Calculated properties

[r²SCAN] non-crystalline In-Zn oxide of metal composition In:Zn = 2:1, In atom (bonded to 5 O; 3.75 Å from the defect) at interstitial H (charge -1; as H on metal; nearest metals In at 1.9 Å, In at 2.1 Å, In at 3.6 Å, In at 3.7 Å and In at 3.8 Å) (remark: not checked against measurements; a learned potential made the glass; usually not the lowest form at this charge; without the cell's charged background, about 0.2 eV higher per unit of positive charge; with the core hole its sign may differ): initial-state In 1s binding-energy shift (relative to its element's mean in the defect-free film) = -0.31 eV, initial-state In 1s binding-energy shift (relative to the same atom without the defect) = 0.06 eV
[HSE06-D3(BJ)//r²SCAN+rVV10] Cl-terminated Si(100)-(2×1), one Cl per dimer atom, etch step (*Ge)2SiCl2 + HCl(g) → (*Ge)SiCl3 + *GeH (HCl breaking the Si-Ge back bond; once the site has reacted with 1 Cl2; Ge in place of three of the site's Si neighbours), 1.18 nm² supercell (remark: r2SCAN+rVV10 missed its lab check on barriers; a lower path may exist; includes the strain of a crowded layer): activation barrier (from the adsorbed state) = 1.88 eV, transition-state energy (relative to the separated reactants) = 1.70 eV, reverse barrier = 1.76 eV, overall barrier (largest rise from any state to a later one) = 1.88 eV
[LAK on r²SCAN geometries] a-InGaZnO (In:Ga:Zn = 3:2:1), O atom (neighbours Ga at 1.84 Å (which has 4 O), Ga at 2.10 Å (5 O), In at 2.26 Å (5 O), In at 2.43 Å (6 O); 3.83 Å from the defect) at an O vacancy holding one H (charge +1; as H on metal; the missing O was bonded to 2 In and 1 Zn; nearest metals In at 1.9 Å, Zn at 2.3 Å, In at 2.6 Å, Ga at 2.9 Å and Ga at 3.3 Å) (remark: such values missed their lab check; a learned potential made the glass; includes a lasting rearrangement of the glass): quadrupole coupling C_Q of ¹⁷O = 1.48 MHz, field-gradient asymmetry η = 0.50
[RPBE//r²SCAN+rVV10] pristine NiSi(010) (Pnma, b < a, c), etch step CH3F(g) → CH3 (on 2 Ni) + F (on 1 Si) (CH3F breaking its C-F bond), 1.13 nm² supercell (remark: not checked against measurements; the surface is metastable, as it has a lower form): activation barrier (from the adsorbed state) = 0.65 eV, transition-state energy (relative to the separated reactants) = 0.79 eV, reverse barrier = 2.13 eV, overall barrier (largest rise from any state to a later one) = 0.79 eV
[HSE06 on r²SCAN geometries] SiGe:N (F-43m, N_N = 7.3×10²⁰ cm⁻³, 3.12% of Si sites), ordered alloy, neutral dopants in a periodic supercell, undoped r2SCAN lattice parameters, without SOC (remark: not checked against measurements): band velocity relative to the undoped band's (corrected for the array's band folding, conduction band, at the level that one electron per dopant would reach) = 0.91, spectral weight kept by the unfolded band (conduction band, at the level that one electron per dopant would reach) = 76 %, share of the band on N (conduction band, at the level that one electron per dopant would reach) = 3.1 %, share of the band on the replaced atom before doping (conduction band, at the level that one electron per dopant would reach) = 1.5 %
[r²SCAN] zinc-blende SiGe (F-43m), interstitial H next to interstitial O, an ordered alloy, charge -1, Cs symmetry, local vibrational mode: the 7th highest of 8, in a phonon gap (remark: its lab check passed, but had no case like this): harmonic wavenumber = 313 cm-1, harmonic wavenumber (¹⁸O in place of ¹⁶O at the defect's O) = 308 cm-1, harmonic wavenumber (³⁰Si in place of ²⁸Si at a Si 1.60 Å from the defect's H) = 309 cm-1
[r²SCAN+rVV10] FSG dielectric (SiOF) with [F] = 7 at.% (Si36F8O68), one N2 molecule, one cell's permeation bottleneck, transition state, inside a 9 Si/9 O ring, center 1.68 Å from the nearest original glass atom position, tightest contact 2.48 Å from N to F (remark: the glass is a bond-switching model): Bader charge of the molecule = -0.02 e, bond length in the molecule = 1.112 Å, largest displacement of an atom of the glass = 0.91 Å, strain energy of the glass = 0.63 eV
[PBE0-D3(BJ)/SMD//B3LYP-D4] aqueous reaction of water with the SiGe model cluster Ge(SiH3)2(OH)-SiH3 that breaks the Ge–Si bond, microsolvated by 3 additional waters, in pure water, direct adduct-free channel, not the lowest channel located (remark: this method missed its lab check; ωB97M-V's barriers for Ge and SiGe are far above those from measured etch rates): Gibbs energy barrier at 25 °C (largest rise from the reactants or any minimum reached first) = 160.7 kJ/mol